* Sc4GeTe2Se (P2/m): r2SCAN meta-GGA average interband ε₂ between 800 and 2500 nm 8.4
* Pb2YAlS5 (Cmc21): r2SCAN meta-GGA principal EFG component Vzz at the Y site 2.37 ×10²¹ V/m², asymmetry parameter of the electric field gradient at Y 0.04, principal EFG component Vzz at the Al site -1.63 ×10²¹ V/m², asymmetry parameter of the electric field gradient at Al 0.38, magnitude of CQ(Al) 5.77 MHz, highest ν_NQR(Al) 1.68 MHz
* BaHfTe3 (Pnma): r2SCAN+rVV10 calculated Eg^dir 0.23 eV, calculated band gap in the presence of spin-orbit coupling 0.10 eV
* SnN2 (Pa-3), Mössbauer signal from 119Sn nuclei: r2SCAN meta-GGA δ(Sn) relative to CaSnO3 or SnO2 0.81 mm/s, ΔEQ(Sn) -0.04 mm/s, principal EFG component Vzz at the Sn site 0.54 ×10²¹ V/m², asymmetry parameter of the electric field gradient at Sn 0.00
* La4IrZn (F-43m): r2SCAN meta-GGA interband ε2 at 3 eV 9.7, interband ε2 at 5 eV 6.4
* Y2CoAu (P4/mmm): r2SCAN meta-GGA magnitude of ms(Y) with SOC 0.15 Bohr magnetons, magnitude of ms(Co) with SOC 1.59 Bohr magnetons
* Fe2Sn (Pnma): r2SCAN meta-GGA density of states at the Fermi level with spin-orbit coupling 0.73 per eV per atom
* Ba6Ca (R-3m): r2SCAN meta-GGA shear elastic modulus 6.4 GPa, Young's modulus of elasticity 15.6 GPa, Poisson's ratio σ 0.22, density ρ 3.31 g cm⁻³, modulus of hydrostatic compression 9.2 GPa, elastic anisotropy index Aᵁ 1.6
* Rb2LiSbCl6 (Fm-3m): r2SCAN + spin-orbit coupling spin-orbit-induced spin splitting in the valence band 0.00 meV, linear-in-k valence-band spin-splitting parameter 0.00 eV Å, conduction-band spin splitting Δc 0.00 meV, spin-splitting coefficient α for conduction electrons 0.00 eV Å
* Ag3Cl3F (Cmcm): r2SCAN+rVV10 ΔHf -0.79 eV per atom
* In2F3 (P-1): r2SCAN meta-GGA ΔE_hull 25 meV/atom, E_coh per atom 3.71 eV per atom, density ρ 5.20 g cm⁻³
* KCePuS4 (Imma): HSE06 hybrid DFT calculated band gap 0.84 eV
* Ti3O3N2 (Cmcm): r2SCAN meta-GGA C11 371 GPa, C12 153 GPa, C13 154 GPa, C22 322 GPa, C23 72.6 GPa, C33 352 GPa
* K2NaVI6 (R-3): r2SCAN+U+rVV10 ab-plane effective electron mass 5.3 m0, me* along c 9.7 m0
* Ni5B16 (Pmma): r2SCAN meta-GGA average partial charge on nickel by Bader partitioning 0.35 e, average partial charge on boron by Bader partitioning -0.11 e
* Ni3Zn2Si (Cmmm): r2SCAN meta-GGA bulk modulus 175 GPa
* Sc2PdSn (P21/m): r2SCAN meta-GGA average partial charge on scandium by Bader partitioning 1.54 e, average partial charge on palladium by Bader partitioning -1.78 e, average partial charge on tin by Bader partitioning -1.29 e
* Hf3Fe2Rh (P4/mmm): r2SCAN meta-GGA volume 16.1 A^3/atom
* Ti2CrNiIr2Ga2 (P-4m2): r2SCAN meta-GGA ΔHf -0.66 eV per atom
* γ-MnO2 (C2/m): r2SCAN+U net magnetic moment μ 0.33 μ_B/atom
* Ba2AuAl (R3m): r2SCAN+rVV10 CIELAB lightness 80, CIE 1976 a* coordinate -1, b* 8, C*ab 8
* Ta2VSi6 (C222): r2SCAN meta-GGA calculated band gap 0.00 eV
* Y4C3 (I-43d): r2SCAN meta-GGA Pugh's ductility index (B/G) 2.88, longitudinal speed of sound 4.73 km s⁻¹, transverse sound velocity 2.30 km s⁻¹, mean sound velocity vm 2.59 km s⁻¹, TD 297 K, lower limit of lattice thermal conductivity 0.77 W/m-K
* Cs2(HTe)(SeH) (Pm): r2SCAN+rVV10 calculated Eg^dir 2.91 eV, calculated band gap in the presence of spin-orbit coupling 2.57 eV
* Mg2NiPd9 (P4/mmm): r2SCAN meta-GGA number of 3d electrons per nickel atom in filled states 8.7, normalized first moment of the occupied Ni 3d projected density of states about EF -1.92 eV, number of 4d electrons per palladium atom in filled states 9.4, normalized first moment of the occupied Pd 4d projected density of states about EF -2.67 eV
* Ba2Ag3ZnSn4 (P-4m2), Mössbauer signal from 119Sn nuclei: r2SCAN meta-GGA average isomer shift relative to CaSnO3 or SnO2 2.11 mm/s
* Sc3Au4Si2 (C2/m): r2SCAN meta-GGA interband ε2 at 3 eV 13, interband ε2 at 5 eV 9.8
* K8Bi2Te (Immm): r2SCAN+rVV10 number of 3p electrons per potassium atom in filled states 6.0, occupied K 3p band centre relative to the VBM -15.03 eV, number of 6s electrons per bismuth atom in filled states 1.8, occupied Bi 6s band centre relative to the VBM -9.02 eV, number of 6p electrons per bismuth atom in filled states 4.8, occupied Bi 6p band centre relative to the VBM -0.43 eV
* VCr3Mn2 (Cm): r2SCAN meta-GGA C11 162 GPa, C12 44.8 GPa, C13 45.1 GPa, C22 190 GPa, C23 16.2 GPa, C33 192 GPa
* NH4InI3 (Pmm2): r2SCAN+rVV10 real part of the relative permittivity at 633 nm 3.4, imaginary part of the relative permittivity at 633 nm 0.45
* SrBiNbO6 (P-31c): r2SCAN meta-GGA magnitude of CQ(Bi) 71.1 MHz, highest ν_NQR(Bi) 11.8 MHz, principal EFG component Vzz at the Nb site 2.57 ×10²¹ V/m², asymmetry parameter of the electric field gradient at Nb 0.00, magnitude of CQ(Nb) 19.9 MHz, highest ν_NQR(Nb) 3.32 MHz
* WMoO6 (Amm2): r2SCAN shifted to the HSE06 gap refractive index na at 589 nm 2.49, nb(589 nm) 2.41, RI at 589 nm (along c) 2.23